Task: estimate the SG4 result for AgZnNbO4 (I-4) ((001) in-plane biaxial strain of +1.5%).
Answer: strain energy 0.582 meV per atom and avg. in-plane stress (+ = tension) 0.478 GPa

Task: estimate the MACE-MPA-0 (machine-learned potential) result for Y3Co2Sn3 (C2/m) (-0.75% biaxial strain in the (001) plane).
Answer: strain energy 1.187 meV per atom and avg. in-plane stress (+ = tension) -1.138 GPa

Q: What does r2SCAN meta-GGA give for Hf3GeO (Cmcm) (-1.2% uniaxial strain along [100])?
A: The strain energy is 1.292 meV per atom and the uniaxial stress (tension positive) is -2.177 GPa.

Task: estimate the PET-MAD-S 1.6 (machine-learned potential) result for gamma-ZrH (P42/mmc) (+0.8% biaxial strain in the (001) plane).
Answer: strain energy 0.684 meV per atom and avg. in-plane stress (+ = tension) 1.033 GPa

Task: estimate the DFT (PBEsol) result for TiZnAl (P63/mmc) (uniaxial [1-100] strain of -1%).
Answer: strain energy 0.987 meV per atom and uniaxial stress (tension positive) -2.119 GPa

Task: estimate the MACE-MPA-0+D3(BJ) (machine-learned potential) result for WMoSSe3 (Pm) (uniaxial [010] strain of +1.6%).
Answer: strain energy 3.029 meV per atom and uniaxial stress (tension positive) 2.993 GPa

Q: What does DFT (PBEsol) give for SnPb4Se5 (R-3m) (uniaxial [1-100] strain of -2.4%)?
A: The strain energy is 2.560 meV per atom and the uniaxial stress (tension positive) is -1.200 GPa.

Task: estimate the EAM (force field) result for CoPd4Ni2Cu (P4mm) ((001) in-plane biaxial strain of -1%).
Answer: strain energy 1.037 meV per atom and avg. in-plane stress (+ = tension) -1.293 GPa

Task: estimate the DFT (PBEsol) result for Mg2FeH6 (Fm-3m) (+6.75% shear strain between [110] and [001]).
Answer: strain energy 6.454 meV per atom and shear stress τ 4.315 GPa

Q: What does MACE-MPA-0 (machine-learned potential) give for LuAgSi (P-62m) (+1.12% shear strain between [1-100] and [11-20])?
A: The strain energy is 0.420 meV per atom and the shear stress τ is 0.627 GPa.

Q: What does vdW-DF2 give for CaSbO3 (R-3) (+1.5% shear strain between [11-20] and [0001])?
A: The strain energy is 0.476 meV per atom and the shear stress τ is 0.663 GPa.

Q: What does PET-OMat-S (machine-learned potential) give for NaNbS2 (P-6m2) (-3% biaxial strain in the (0001) plane, other dimensions held)?
A: The strain energy is 21.74 meV per atom and the avg. in-plane stress (+ = tension) is -6.714 GPa.